Calculated properties

We ran harmonic transition-state theory on optB88-vdW//rev-vdW-DF2 on the surface step HCOOH* + F* → HCOO* + HF* on the (100) face of iridium (remark: the same calculation in rev-vdW-DF2 missed its lab check on barriers) and found that its log10 of the backward rate constant in site⁻¹ s⁻¹ at 300 °C and unit coverages is 7.0.

When the reaction MoCp(CO)2(NO)* + H* → Mo(CO)2(NO)* + CpH* on Mo(111) is calculated with harmonic transition-state theory on rev-vdW-DF2 (remark: this method missed its lab check on barriers; the saddle is only one stage's, and another may be higher; DFT didn't follow the whole path), the log10 of the backward rate constant in site⁻¹ s⁻¹ at 300 °C and unit coverages is 4.5.